DFT results

| Formula | Symmetry | Case | Method | Remark | Result |
|---|---|---|---|---|---|
| gas-phase reaction Ir(Me-amd)(C2H4)2 → Ir(Me-amd)(C2H4) + C2H4 | - | Me-amd: N,N'-dimethylacetamidinato | ωB97M-V//PBE0-D3(BJ) | not checked against measurements | bond dissociation enthalpy at 298 K 199.9 kJ/mol; Gibbs energy of reaction at 298 K and 1 bar 148 kJ/mol; Gibbs energy of reaction at 500 K and 1 bar 112 kJ/mol; Gibbs energy of reaction at 700 K and 1 bar 77 kJ/mol |
| the gas-phase dissociative ionization e⁻ + AlCl(NEtMe) → AlCl + NEtMe⁺ (rearranged) + 2 e⁻ | - | - | ωB97M-V//ωB97X-D3(BJ) | not checked against measurements | thermochemical threshold energy at 0 K 6.85 eV |
| CaIr3Si7 | R-3c, no. 167 | crystal structure from r2SCAN | PBEsol | - | mean Fermi velocity 3.98 ×10⁵ m/s |
| clean (111) surface of copper | - | C atom (bonded to 3 F and C; one of 2 alike) of intact adsorbed hexafluoroacetylacetone (enol), adsorbate coverage of 1.14 per nm² | RPBE ΔSCF on r2SCAN+rVV10 geometries | its lab check passed, but had no case like this | core-level C 1s binding energy (from the Fermi level, calibrated to one measured line) 291.02 eV |
| Ir | Fm-3m, no. 225 | isolated 4.04 nm thick (100) slab, 21-atomic-layer-thick film | r2SCAN | this method missed its lab check on elements' work functions | work function 5.65 eV |
| pristine α-Al2O3(0001) | - | etch step F2(g) → F (on 1 Al) + F (on 1 O) (F2 breaking its F-F bond), simulation cell of 1.37 nm² | HSE06-D3(BJ)//r2SCAN+rVV10 | - | calculated gap of the thin slab with its surface states (before the step) 6.16 eV; highest occupied level of the slab (before the step, relative to vacuum) -7.43 eV; lowest unoccupied level of the slab (before the step, relative to vacuum) -1.28 eV; calculated gap of the thin slab with its surface states (with the products adsorbed) 4.72 eV |
| Mo | Im-3m, no. 229 | Mn replacing Mo at the peak of the γ-surface path for a 1/2[11-1] displacement on (112) | r2SCAN | - | Bader charge of Mn (on the site nearest the fault plane) 0.20 e; distance from Mn to its nearest atom (on the site nearest the fault plane) 2.674 Å; Bader charge of Mn (far from the fault) 0.25 e; distance from Mn to its nearest atom (far from the fault) 2.743 Å; relaxation volume (far from the fault) -1.7 Å³ |
| α-quartz O2Si | - | complex formed by O-site N and a Cu interstitial defect, charge +2, spin 1, about C1 symmetry, nucleus: N with 2 Si at 1.76 to 1.77 Å and 1 Cu at 1.85 Å, part of the defect and with the most spin | HSE06 | - | isotropic ¹⁴N hyperfine coupling a 22.0 MHz; axial ¹⁴N hyperfine coupling b (A∥ = a + 2b) 18.3 MHz; quadrupole coupling eQVzz/h of ¹⁴N 4.54 MHz; field-gradient asymmetry η 0.02; net spin on the atom (in its Voronoi cell) 0.934 electrons; net s spin on the atom (in its PAW sphere) 0.027 electrons |
| an O vacancy holding two H in amorphous In-Ga-Zn oxide (In:Ga:Zn = 10:1:1) | - | - | DD-PBE0 | a learned potential made the glass; not checked against measurements; a larger cell would probably lower r2SCAN's barrier at most sites | standard deviation over sites of the lowest single-hop barrier (charge 0, from two H on metals to H2) 0.35 eV |
| m-HfO2 | - | Hf-site Mn, charge 0, spin 3/2, about C1 symmetry, nucleus: O with 1 Mn at 2.05 Å and 3 Hf at 2.16 to 2.27 Å, 2.05 Å from the atom with the most spin | PBEsol on HSE06 geometries | - | isotropic ¹⁷O hyperfine coupling a -0.56 MHz; axial ¹⁷O hyperfine coupling b (A∥ = a + 2b) 1.64 MHz; quadrupole coupling eQVzz/h of ¹⁷O -2.60 MHz; net spin on the atom (in its Voronoi cell) 0.003 electrons |
| cyclo[C(CH2CH3)(O)CHCHCHCH]* → EtCp* + O* on Ni(111) | - | - | RPBE//rev-vdW-DF2 | not checked against measurements | reaction energy (each species adsorbed separately) -0.96 eV |
| CaF2(111) | - | reaction Ca* + F* + HCl(g) → CaCl* + HF(g) at a top Ca atom (originally bonded to 7 F), surface area of 1.52 nm² per cell | ωB97M-V//r2SCAN+rVV10 | not checked against measurements | reaction energy of the ligand's uptake -0.20 eV |
| CH3 adsorbed on Si-terminated C54-TiSi2(111) | - | - | detailed balance with unit sticking on RPBE//rev-vdW-DF2 | the same calculation in rev-vdW-DF2 missed its lab check on binding energies | log10 of the desorption rate constant in s⁻¹ (200 °C) -0.6; log10 of the desorption rate constant in s⁻¹ (300 °C) 2.3; log10 of the desorption rate constant in s⁻¹ (400 °C) 4.4 |
| insertion reaction RhCl(CO)2 + SiCl2 → Rh(SiCl3)(CO)2 in the gas phase | - | - | ωB97X-D3(BJ) | - | reaction entropy at 298 K and 1 bar -179.8 J/(mol K); zero-point contribution to the reaction enthalpy 5.2 kJ/mol |
| gaseous MoF5(NH2) | - | name: amidopentafluoromolybdenum | CCSD(T)//ωB97X-D3(BJ) | not checked against measurements | vertical ionization energy 11.78 eV; adiabatic ionization energy 10.40 eV; vertical electron affinity 2.81 eV; adiabatic electron affinity 3.60 eV |
| aqueous cleavage of the Al-N bond of [Al(OH)3-NH2]⁻ (a cluster model of AlN in an alkali) by water | - | hydrolysis in pure water, 3 additional explicit water molecules | LC-ωPBE-D3(BJ)/SMD//B3LYP-D4 | this method missed its lab check; includes the metal's uptake of water; the metal may hold too few waters | Gibbs energy of the reactant complex relative to the separated reactants (25 °C) -51.3 kJ/mol; Gibbs energy of the transition state relative to the separated reactants (Al-N breaks, 25 °C) -43.4 kJ/mol; Gibbs energy of the product complex relative to the separated reactants (25 °C) -64.1 kJ/mol |